Computed values

PBEsol on HSE06 geometries run on baddeleyite-type hafnium oxide, complex formed by an In substitutional on Hf and a La substitutional on Hf (InHf–LaHf), charge -1, spin 1/2, about C1 symmetry, nucleus: La with 7 O at 2.24 to 2.48 Å, part of the defect, 4.42 Å from the atom with the most spin (remark: this charge is never the stable one; the isotropic part lacks core polarization) finished: isotropic part of the ¹³⁹La hyperfine tensor = 121 MHz, anisotropic ¹³⁹La hyperfine coupling constant b (A∥ = a + 2b) = 42.8 MHz
r2SCAN meta-GGA run on amorphous Ga-Zn oxide (Ga:Zn = 1:1), O atom (bonded to 3 Ga; 3.28 Å from the defect) at an O vacancy (charge +2; the missing O was bonded to 2 Ga and 1 Zn; nearest metals Zn at 2.0 Å, Ga at 2.2 Å, Ga at 2.9 Å, Zn at 3.3 Å and Ga at 3.5 Å) (remark: such values missed their lab check; a learned potential made the glass) finished: ¹⁷O quadrupole coupling constant (C_Q) = 6.08 MHz, asymmetry parameter η of the electric field gradient tensor = 0.29
r2SCAN with semicore states run on amorphous In-Zn-O with In:Zn = 1:2, In atom (bonded to 5 O at 2.10 to 2.33 Å), pristine, quenched model 5 (remark: such values missed their lab check, which had only other elements; a learned potential made the glass) finished: quadrupole coupling constant C_Q of ¹¹⁵In = -152 MHz
CCSD(T)//ωB97X-D3(BJ) run on gaseous B(NCO)3, name: tris(isocyanato)borane (remark: not checked against measurements) finished: vertical ionization energy = 11.59 eV, adiabatic IE = 11.04 eV, EA_ad = 0.61 eV, VDE (anion) = 1.44 eV
DD-PBE0 on HSE06 geometries run on m-zirconia, complex formed by a Nb substitutional on Zr and a F interstitial defect (Nb_Zr–Fᵢ), charge -2, spin 1, about C1 symmetry, nucleus: Nb with 7 O at 2.07 to 2.35 Å, part of the defect and with the most spin (remark: transition-metal guests' couplings missed their lab check; much of the isotropic part may be the PAW potential's error; the PAW potential put a test molecule's isotropic part far off; the orbital term is left out, and may be large) finished: isotropic HFCC of niobium-93 = -218 MHz
r2SCAN-D4//ωB97X-D3(BJ) run on gas-phase conversion of Pt(NH₂)F₅ to Pt(NH₂)₂F₄ via protonolysis by NH₃ with release of HF (remark: the same calculation in ωB97M-V missed its lab check on transition metals' reaction enthalpies; spin-contaminated; a species has a lower, rearranged form; strong spin-orbit coupling is left out) finished: enthalpy of reaction at 298 K = -89.0 kJ/mol
r2SCAN meta-GGA run on wurtzite GaN (space group P63mc), As on N's site next to interstitial N, net spin 0 μB at charge +3 and 1 μB at charge +2 (remark: it has rearranged away from the named sites; one charge is never the lowest (negative U)) finished: mass-weighted displacement ΔQ between charge states +3 and +2 = 12.52 amu^½ Å, max. atomic displacement, +3/+2 = 0.96 Å
rev-vdW-DF2//r2SCAN+rVV10 run on α-cristobalite SiO2(101) with 4.9 single silanols per nm², etch step (*O)3Si(OH) + HF(g) + NH3(g) → (*O)2SiF(OH) + *OH + NH3(g) (HF breaking the Si-O back bond, with NH3 as the proton's relay), 1.63 nm² cell (remark: not checked against measurements; the product is barely a minimum) finished: energy change from the separated reactants to the products as adsorbed, desorption not included = -0.51 eV